PET-OMAD-S (machine-learned potential) predicts that La₅YAs₆ (C2/m) has a formation energy of -1.41 eV per atom.

HSE06 hybrid DFT predicts that Sbᵢ× in InAl₅As₅Sb (Pm) (24-atom cell) has a calculated gap between filled and empty levels of 0.000 eV.

HSE06 hybrid DFT predicts that a (101̄0) thin film of YPt₂Sn (about 12 Å thick, with Pd for the outermost Pt) has a density of states within about 0.2 eV of the Fermi level of 0.275 states/eV per atom.

HSE06 hybrid DFT gives Ni substituting for Co (next to 8 Si) in MoCo3Si5 (I-4m2) (1 in 12) a substitution energy of -0.54 eV.

DFT (PBEsol) predicts that TiCu₆Al (Pmm2) has a lattice constant a of 4.261 Å, a lattice constant b of 5.093 Å and a lattice constant c of 4.501 Å.

DFT (PBEsol) predicts that CdZn₄S₂Te₃ (Cm) (remark: doubtful) has a hole mass (harmonic mean over directions) of 0.207 m_e.

r2SCAN meta-GGA predicts that Ba₂RhNi₂(112̄0) (R3̄m) (8.5 Å film) has a work function of 2.33 eV.

SevenNet-l3i5 (machine-learned potential) gives AuAl8 (I4/mmm) a volume of 16.7 Å³ per atom.

DFT (PBEsol) gives Sn_Al (site 3 of 3) in Ca₂MgAu₃Al₄ (C222) (1 in 12) (remark: doubtful: it relaxed to a cell whose proportions differ from the given one's by over 8%) a substitution energy of -0.30 eV.

DFT (PBEsol) gives S substituting for O in EuMoO4 (C2/c) (1 in 16) a net spin moment of the cell of 28 μB and a largest spin moment on one atom of 6.525 μB.

HISS predicts that As substituting for Ge in BaNi2Ge (P63/mmc) (1 in 8) has a density of states within about 0.4 eV of the Fermi level of 0.480 states/eV per atom.

PET-MAD-S 1.6 (machine-learned potential) predicts that Ca₃MgAg₂(101) (P4/mmm) (10.4 Å film) has a surface energy of 0.80 J/m².